Simulation summary

CdSr2IrO5 (#71)
functional: r²SCAN
E_form: -1.78 eV/atom